First-principles data

crystal & system & expt. & method & calculated bandgap [eV] \\
\hline
InSc2N3 & (10-10) film, about 11 Å thick ({211} on the underlying cubic axes), with Sb for the outermost N & - & PBE & 0.00 \\
4H-zinc sulfide & - & band gap 3.85 eV (4H) & r2SCAN & 2.60 \\